Pt2Pd2SiGe [P4/nmm], 2 + 2 superlattice / r²SCAN / average volume per atom: 15.5 Å³/atom
Ti6ZnSn [P4/mmm], 1 + 1 superlattice / MACE-MPA-0 (machine-learned potential) / formation energy from the elements: -0.19 eV/atom